## Ca2Pt3Si in R-3m
r²SCAN results
density of states N(E) averaged over approximately EF ± 0.2 eV: 0.435 states/eV per atom

## TiCuB in Cmcm, #63, -0.75% biaxial strain in the (001) plane
N12 results
density of states N(E) averaged over approximately EF ± 0.2 eV: 0.365 states/eV per atom
energy difference ΔE with respect to the unstrained lattice: 1.586 meV atom⁻¹
average in-plane stress (σxx + σyy)/2 (tensile > 0): -2.937 GPa